Crystal	Symmetry	System	Method	Result	lab value
AgGaTe$_{2}$	No. 122	temperature: 300	DFT (PBEsol)	lattice thermal conductivity in its best direction at 300 K by the Boltzmann equation in PBEsol 2.47 W/(m K); mean lattice thermal conductivity with one isotope of each element at 300 K by the Boltzmann equation in PBEsol 2.48 W/(m K); share of the heat-carrying phonons' scattering that is by four-phonon collisions at 300 K by the Boltzmann equation in PBEsol 24.8 %; free path beyond which half of the heat is carried at 300 K by the Boltzmann equation in PBEsol 105.5 nm; lattice thermal conductivity along a at 300 K by the Boltzmann equation in PBEsol 2.46 W/(m K); lattice thermal conductivity along b at 300 K by the Boltzmann equation in PBEsol 2.46 W/(m K)	thermal conductivity 1 W/(m K) (chalcopyrite, 300 K)
YAl$_{3}$O$_{6}$	No. 12	-	r2SCAN meta-GGA	volume 11 Å³/atom	-
KNa$_{2}$LiBe$_{2}$F$_{8}$	No. 147	element: Na	a learned potential, harmonic, on a structure that the potential relaxed and DFT didn't	lowest optical phonon at Γ (negative if imaginary) by a learned potential 88 cm⁻¹; highest phonon at Γ without the LO shift by a learned potential 962 cm⁻¹; lowest phonon among the waves that double the cell (negative if imaginary) by a learned potential 39 cm⁻¹; most imaginary phonon (negative, or 0 if there is none) by a learned potential 0 cm⁻¹; top of the phonon spectrum by a learned potential 1007 cm⁻¹; mean phonon frequency by a learned potential 335 cm⁻¹	-
Ru$_{2}$TiSb	No. 139	-	r2SCAN+rVV10	computed band gap 0.0 eV	-